r2SCAN+U run on LaMo₂O₆ [Pc] finished: K0 = 179 GPa
r2SCAN run on CdTe₄Ti₂ [Fd3̄m] finished: theoretical band gap Eg = 0.00 eV